Computed values

1. short-circuited Al(111)/HfO2(001)/Al(111) capacitor with a polar Pca2_1 film, 8 cation planes thick, fcc Al strained to fit the film, abrupt single-domain model, polarization counted from cubic fluorite, planes counted from the interface that the polarization points away from: r2SCAN+rVV10 (remark: not checked against measurements; the electrode is strained by up to 7.3%) mean Bader charge per cation in cation plane 1 2.58 e, mean Bader charge per cation in cation plane 2 2.66 e, mean Bader charge per cation in cation plane 3 2.66 e, mean Bader charge per cation in cation plane 4 2.66 e, mean Bader charge per cation in cation plane 5 2.66 e, mean Bader charge per cation in cation plane 6 2.66 e
2. a shorted capacitor of polar (Pca21) Hf0.5Zr0.5O2 (001) between Si-ended WSi2(001) electrodes, 8 cation planes thick, ordered alloy, tetragonal WSi2 strained to fit the film, abrupt single-domain model, polarization counted from cubic fluorite, polarized from bottom to top, with one O moved from the film's outermost layer into the electrode at the top interface, one per 53 Å², neutral cell, planes counted from the interface that the polarization points away from: r2SCAN+rVV10 (remark: not checked against measurements) mean Bader charge per cation in cation plane 1 2.54 e, mean Bader charge per cation in cation plane 2 2.67 e, mean Bader charge per cation in cation plane 3 2.67 e, mean Bader charge per cation in cation plane 4 2.67 e, mean Bader charge per cation in cation plane 5 2.67 e, mean Bader charge per cation in cation plane 6 2.67 e
3. Pca2_1 Hf0.5Zr0.5O2(111) ferroelectric capacitor with Rh(111) electrodes under short-circuit boundary conditions, 6 cation planes thick, ordered alloy, fcc Rh strained to fit the film, abrupt single-domain model, polarization counted from cubic fluorite, polarized from bottom to top, with one O vacancy in the outermost layer at the top interface, one per 45 Å², neutral cell, planes counted from the interface that the polarization points away from: r2SCAN+rVV10 (remark: not checked against measurements) mean Bader charge per cation in cation plane 1 2.59 e, mean Bader charge per cation in cation plane 2 2.67 e, mean Bader charge per cation in cation plane 3 2.67 e, mean Bader charge per cation in cation plane 4 2.67 e, mean Bader charge per cation in cation plane 5 2.67 e, mean Bader charge per cation in cation plane 6 2.46 e
4. t-Hf0.5Zr0.5O2(100) (space group P42/nmc) between Si-terminated CoSi2(001) electrodes in short circuit, 8 cation planes thick, ordered alloy, clamped to the polar phase's lattice, pseudocubic indices, fourfold axis in the plane along the polar phase's long axis, fluorite-type CoSi2 strained to fit the film, abrupt single-domain model, planes counted from an interface, mean of both sides: r2SCAN+rVV10 (remark: not checked against measurements; the electrode is strained by up to 5.1%; the film didn't stay uniform, so its phase and any polarization are only the starting ones) mean Bader charge per cation in cation plane 1 2.45 e, mean Bader charge per cation in cation plane 2 2.67 e, mean Bader charge per cation in cation plane 3 2.67 e, mean Bader charge per cation in cation plane 4 2.67 e
5. short-circuited Mo(110)/Hf0.5Zr0.5O2(001)/Mo(110) capacitor with a polar Pca2_1 film, 8 cation planes thick, ordered alloy, bcc Mo strained to fit the film, abrupt single-domain model, polarization counted from cubic fluorite, with 1/6 O added for each outermost cation at its top interface, polarized away from the top interface, planes counted from the interface that the polarization points away from: r2SCAN+rVV10 (remark: not checked against measurements) mean Bader charge per cation in cation plane 1 2.48 e, mean Bader charge per cation in cation plane 2 2.67 e, mean Bader charge per cation in cation plane 3 2.67 e, mean Bader charge per cation in cation plane 4 2.67 e, mean Bader charge per cation in cation plane 5 2.67 e, mean Bader charge per cation in cation plane 6 2.67 e
6. zero-bias junction of w-Al0.67Sc0.33N(0001) with Ru-terminated RuAl(001) on both sides, 8 cation planes thick, ordered alloy with zigzag chains of the rarer cation, CsCl-type RuAl strained to fit the film, abrupt single-domain model, planes counted from the interface that the polarization points away from: r2SCAN+rVV10 (remark: not checked against measurements; the electrode is strained by up to 5.5%) mean Bader charge per cation in cation plane 1 2.20 e, mean Bader charge per cation in cation plane 2 2.23 e, mean Bader charge per cation in cation plane 3 2.23 e, mean Bader charge per cation in cation plane 4 2.22 e, mean Bader charge per cation in cation plane 5 2.23 e, mean Bader charge per cation in cation plane 6 2.22 e
7. short-circuited W(110)/Hf0.5Zr0.5O2(001)/W(110) capacitor with a polar Pca2_1 film, 8 cation planes thick, ordered alloy, bcc W strained to fit the film, abrupt single-domain model, polarization counted from cubic fluorite, with Ta in place of all the outermost cations and 1/2 O added for each outermost cation at its top interface, polarized away from the top interface, planes counted from the interface that the polarization points away from: r2SCAN+rVV10 (remark: not checked against measurements) mean Bader charge per cation in cation plane 1 2.58 e, mean Bader charge per cation in cation plane 2 2.67 e, mean Bader charge per cation in cation plane 3 2.67 e, mean Bader charge per cation in cation plane 4 2.67 e, mean Bader charge per cation in cation plane 5 2.67 e, mean Bader charge per cation in cation plane 6 2.67 e
8. a shorted capacitor of wurtzite GaN (0001) between NiAl(110) electrodes, 8 cation planes thick, CsCl-type NiAl strained to fit the film, abrupt single-domain model, planes counted from the interface that the polarization points away from: r2SCAN+rVV10 (remark: not checked against measurements) mean Bader charge per cation in cation plane 1 1.59 e, mean Bader charge per cation in cation plane 2 1.62 e, mean Bader charge per cation in cation plane 3 1.62 e, mean Bader charge per cation in cation plane 4 1.62 e, mean Bader charge per cation in cation plane 5 1.62 e, mean Bader charge per cation in cation plane 6 1.62 e
9. wurtzite GaN(0001) capacitor with B-terminated TiB2(0001) electrodes under short-circuit boundary conditions, ferroelectric thickness 8 cation layers, mismatch strain applied to AlB2-type TiB2, abrupt junctions, one domain, layer 1 next to the electrode that P points away from: r2SCAN+rVV10 (remark: not checked against measurements; the electrode is strained by up to 5.2%) mean Bader charge per cation in cation plane 1 1.62 e, mean Bader charge per cation in cation plane 2 1.61 e, mean Bader charge per cation in cation plane 3 1.62 e, mean Bader charge per cation in cation plane 4 1.62 e, mean Bader charge per cation in cation plane 5 1.62 e, mean Bader charge per cation in cation plane 6 1.62 e
10. short-circuited Mo(110)/HfO2(100)/Mo(110) capacitor with a tetragonal (P42/nmc) film, 8 cation planes thick, clamped to the polar phase's lattice, pseudocubic indices, fourfold axis in the plane along the polar phase's long axis, bcc Mo strained to fit the film, abrupt single-domain model, planes counted from an interface, mean of both sides: r2SCAN+rVV10 (remark: not checked against measurements) mean Bader charge per cation in cation plane 1 2.36 e, mean Bader charge per cation in cation plane 2 2.65 e, mean Bader charge per cation in cation plane 3 2.66 e, mean Bader charge per cation in cation plane 4 2.66 e
11. short-circuited Nb(110)/wurtzite Al0.67Sc0.33N(0001)/Nb(110) capacitor, 8 cation planes thick, ordered alloy with zigzag chains of the rarer cation, bcc Nb strained to fit the film, abrupt single-domain model, planes counted from the interface that the polarization points away from: r2SCAN+rVV10 (remark: not checked against measurements; the electrode is strained by up to 5.1%) mean Bader charge per cation in cation plane 1 2.17 e, mean Bader charge per cation in cation plane 2 2.22 e, mean Bader charge per cation in cation plane 3 2.23 e, mean Bader charge per cation in cation plane 4 2.22 e, mean Bader charge per cation in cation plane 5 2.22 e, mean Bader charge per cation in cation plane 6 2.22 e
12. a shorted capacitor of wurtzite Al0.67Sc0.33N (0001) between Ti-ended TiN(111) electrodes, 8 cation planes thick, ordered alloy with zigzag chains of the rarer cation, rock-salt TiN strained to fit the film, abrupt single-domain model, with 1 N added for each outermost cation at its top interface, polarized away from the top interface, planes counted from the interface that the polarization points away from: r2SCAN+rVV10 (remark: not checked against measurements; the electrode is strained by up to 5.6%; an electrode reconstructed) mean Bader charge per cation in cation plane 1 2.22 e, mean Bader charge per cation in cation plane 2 2.23 e, mean Bader charge per cation in cation plane 3 2.23 e, mean Bader charge per cation in cation plane 4 2.23 e, mean Bader charge per cation in cation plane 5 2.23 e, mean Bader charge per cation in cation plane 6 2.23 e
13. a shorted capacitor of tetragonal (P4mm) KNbO3 (001) between IrO2-ended SrIrO3(001) electrodes, 17 cation planes thick, ending in KO, cubic perovskite SrIrO3 strained to fit the film, abrupt single-domain model, planes counted from the interface that the polarization points away from: r2SCAN+rVV10 (remark: not checked against measurements) mean Bader charge per cation in cation plane 1 0.84 e, mean Bader charge per cation in cation plane 2 2.85 e, mean Bader charge per cation in cation plane 3 0.83 e, mean Bader charge per cation in cation plane 4 2.87 e, mean Bader charge per cation in cation plane 5 0.83 e, mean Bader charge per cation in cation plane 6 2.87 e
14. short-circuited VN(111)/Hf0.5Zr0.5O2(111)/VN(111) capacitor with a ferroelectric Pca2_1 film and N-terminated electrodes, 6 cation planes thick, ordered alloy, rock-salt VN strained to fit the film, abrupt single-domain model, polarization counted from cubic fluorite, planes counted from the interface that the polarization points away from: r2SCAN+rVV10 (remark: not checked against measurements; the electrode is strained by up to 6.9%; an electrode reconstructed) mean Bader charge per cation in cation plane 1 2.66 e, mean Bader charge per cation in cation plane 2 2.67 e, mean Bader charge per cation in cation plane 3 2.67 e, mean Bader charge per cation in cation plane 4 2.67 e, mean Bader charge per cation in cation plane 5 2.67 e, mean Bader charge per cation in cation plane 6 2.58 e
15. orthorhombic (Pca2_1) Hf0.5Zr0.5O2(001) ferroelectric capacitor with Ti-terminated TiN(111) electrodes at zero bias, 8 cation planes thick, ordered alloy, rock-salt TiN strained to fit the film, abrupt single-domain model, polarization counted from cubic fluorite, polarized from bottom to top, with one O vacancy between cation planes 3 and 4 from the bottom, on a site that is threefold in the bulk, one per 79 Å², neutral cell, planes counted from the interface that the polarization points away from: r2SCAN+rVV10 (remark: not checked against measurements; the film became distorted at an interface) mean Bader charge per cation in cation plane 1 2.19 e, mean Bader charge per cation in cation plane 2 2.66 e, mean Bader charge per cation in cation plane 3 2.54 e, mean Bader charge per cation in cation plane 4 2.60 e, mean Bader charge per cation in cation plane 5 2.67 e, mean Bader charge per cation in cation plane 6 2.64 e
16. a shorted capacitor of tetragonal (P4mm) BaTiO3 (001) between SrO-ended SrRuO3(001) electrodes, 17 cation planes thick, ending in TiO2, at -2% biaxial strain, cubic perovskite SrRuO3 strained to fit the film, abrupt single-domain model, planes counted from the interface that the polarization points away from: r2SCAN+rVV10 (remark: not checked against measurements) mean Bader charge per cation in cation plane 1 2.30 e, mean Bader charge per cation in cation plane 2 1.56 e, mean Bader charge per cation in cation plane 3 2.29 e, mean Bader charge per cation in cation plane 4 1.56 e, mean Bader charge per cation in cation plane 5 2.29 e, mean Bader charge per cation in cation plane 6 1.56 e